alpha-cristobalite SiO2 [P41212], (001) surface, 5.2 Å film
functional: GGA-PBEsol
electron affinity: 4.63 eV
experiment: SiO2 (phase not stated): electron affinity = 0.9 eV

altaite (lead(II) telluride), (110) face, 4.6 Å thick film
functional: HSE06 hybrid DFT
electron affinity: 3.38 eV
experiment: PbTe (Fm-3m): electron affinity = 4.6 eV

Y2GaInN4 [R-3m], (11-20) surface, 5.0 Å film
functional: HSEsol
electron affinity: 3.05 eV

trigonal In3P2As(11-20) surface [P3m1], 8.3 Å thick film
functional: DFT-LDA
electron affinity: 4.19 eV

B2CSe [R3m], sheet, 2 layers
functional: GGA-PBE
remark: doubtful
electron affinity: 3.41 eV

3C-carborundum(110) surface, H-terminated 15.5 Å slab
functional: HSE06@PBE
electron affinity: 3.03 eV

ZrPtS2Se2, point defect Cl_Se (next to 1 Pt and 2 Zr) in a sheet, 8.33% Cl-doped
functional: HSE06 hybrid DFT
remark: doubtful
electron affinity: 6.03 eV

CsHF2, (100) film, about 9 Å thick (on the ordered crystal's own axes)
functional: revTPSS
electron affinity: 0.81 eV

rock-salt ScN [Fm-3m], (001) surface, 6.8 Å film
functional: WC
electron affinity: 3.41 eV

tetragonal Sc3InAlN5(110) surface [I4mm], 4.5 Å thick film
functional: GGA-PBEsol
electron affinity: 3.13 eV

rhombohedral CdSnPAs(11-20) surface [R3m], 4.2 Å thick film
functional: GGA-PBEsol
electron affinity: 4.20 eV

alpha-magnesium dihydride(001) surface [P42/mnm], 18.0 Å thick film
functional: GGA-PBEsol
electron affinity: 2.13 eV